Calculated properties

At the ωB97M-V/SMD//B3LYP-D4 level, the second transition state in the aqueous cleavage of the Si-Si bond of SiH2F-SiH3 (a cluster model of silicon) by F⁻ (3 further explicit waters, etchant at 1 mol/L, associative path; at this point: Si-Si breaks) shows a WBI(Si–Si_leaving) of 0.14, a central Si atomic charge (IAO) of 1.44 e and a leaving-silicon IAO charge of -0.28 e.